tetragonal CoSi2TiZr(100) surface [I-4m2] (5.7 Å thick) was studied in DFT-r2SCAN (remark: doubtful: it includes the strain energy of another functional's geometry), where its surface energy σ equals 1.91 J/m2.
Within MACE-MPA-0 (machine-learned potential), the (100) surface of RuNiGe2 [P21] (9.5 Å film) is found to have a surface energy σ of 1.18 J/m2.
Within RPBE, monoclinic MoSi6W2(100) surface [C2/m] (11.7 Å thick) (remark: doubtful: it includes the strain energy of another functional's geometry) is found to have a surface energy σ of 2.43 J/m2.
Within PET-OMat-S (machine-learned potential), tetragonal AlCoCu(110) surface [I4mm] (8.0 Å thick) is found to have a surface energy σ of 1.74 J/m2.
alpha-cesium bifluoride(100) surface [I4/mcm] (15.3 Å thick) was studied in CHGNet 0.3.0 (machine-learned potential), where its surface energy σ equals 0.14 J/m2.
monoclinic AlB3Ga2N6(010) surface [Cm] (4.3 Å thick) was studied in DFT-r2SCAN, where its surface energy σ equals 1.47 J/m2.
Within DFT-PBE, β-lithium aluminide(110) surface [Fd-3m] (4.5 Å thick) is found to have a surface energy σ of 0.69 J/m2.
Within MACE-MPA-0 (machine-learned potential), the (100) surface of CuAlO2 [Pna21] (5.2 Å film) is found to have a surface energy σ of 0.55 J/m2.